Task: estimate the r2SCAN result for rankinite (tricalcium disilicate).
Answer: mean onsite force constant of the calcium atoms 133 N/m, mean onsite force constant of the silicon atoms 761 N/m and mean onsite force constant of the oxygen atoms 288 N/m

Q: What does r2SCAN give for γ-manganese sulfide?
A: The mean onsite force constant of the manganese atoms is 110 N/m and the mean onsite force constant of the sulfur atoms is 129 N/m.

Task: estimate the r2SCAN result for TaCo3 (R-3m).
Answer: mean onsite force constant of the tantalum atoms 187 N/m and mean onsite force constant of the cobalt atoms 170 N/m

Q: What does r2SCAN give for tetragonal Sr10MgRu4O20 (I4/m, No. 87)?
A: The mean onsite force constant of the strontium atoms is 108 N/m, the mean onsite force constant of the magnesium atoms is 198 N/m, the mean onsite force constant of the ruthenium atoms is 562 N/m and the mean onsite force constant of the oxygen atoms is 170 N/m.

Task: estimate the r2SCAN result for trigonal AgAuF6 (P312, No. 149).
Answer: mean onsite force constant of the silver atoms 115 N/m, mean onsite force constant of the gold atoms 815 N/m and mean onsite force constant of the fluorine atoms 120 N/m

Q: What does r2SCAN give for tetragonal SrCu2SiS4 (I-42m, No. 121)?
A: The mean onsite force constant of the strontium atoms is 71 N/m, the mean onsite force constant of the copper atoms is 37 N/m, the mean onsite force constant of the silicon atoms is 307 N/m and the mean onsite force constant of the sulfur atoms is 150 N/m.

Task: estimate the r2SCAN result for trigonal MnCo2 (P-3m1, No. 164).
Answer: mean onsite force constant of the manganese atoms 187 N/m and mean onsite force constant of the cobalt atoms 153 N/m

Q: What does r2SCAN+U give for tetragonal CaVF4 (I4_1md, No. 109)?
A: The mean onsite force constant of the calcium atoms is 172 N/m, the mean onsite force constant of the vanadium atoms is 230 N/m and the mean onsite force constant of the fluorine atoms is 102 N/m.

Q: What does r2SCAN+U give for FeRhF6 (R-3)?
A: The mean onsite force constant of the iron atoms is 301 N/m, the mean onsite force constant of the rhodium atoms is 576 N/m and the mean onsite force constant of the fluorine atoms is 151 N/m.

Task: estimate the r2SCAN result for Li4WO5 (P-1).
Answer: mean onsite force constant of the lithium atoms 58 N/m, mean onsite force constant of the tungsten atoms 722 N/m and mean onsite force constant of the oxygen atoms 234 N/m

Task: estimate the r2SCAN result for tetragonal AgGa3As2Se2 (P-4m2, No. 115).
Answer: mean onsite force constant of the silver atoms 49 N/m, mean onsite force constant of the gallium atoms 148 N/m, mean onsite force constant of the arsenic atoms 185 N/m and mean onsite force constant of the selenium atoms 122 N/m

Q: What does r2SCAN give for B1 cadmium sulfide?
A: The mean onsite force constant of the cadmium atoms is 65 N/m and the mean onsite force constant of the sulfur atoms is 76 N/m.